Calculated properties

Calculations on ZrV3B4 [Pmm2] with r²SCAN yield an ε_2 at 3 eV excluding the intraband (Drude) term of 17 and an ε_2 at 5 eV excluding the intraband (Drude) term of 11.